{"compound": "cubic spinel ZnGa2O4", "system": "Ge dopant on a Zn site, on 1 of 4 sublattice sites", "method": "LDA", "remark": "doubtful: it includes the strain energy of another functional's geometry", "substitutional energy [eV]": 2.44}
{"compound": "CoSi4", "space_group": "I4/mmm", "system": "Zn dopant on a Co site, on 1 of 5 sublattice sites", "method": "SevenNet-0 (machine-learned potential)", "substitutional energy [eV]": 2.64}